Calculated properties

Within r2SCAN, a neutral phosphorus vacancy (site 3 of 4) in monoclinic Fe3CoP4 (Pm) (32-atom host supercell, chemical potentials taken from the elemental phases) (remark: doubtful: it includes the strain energy of another functional's geometry) is found to have a formation enthalpy of 2.7 eV.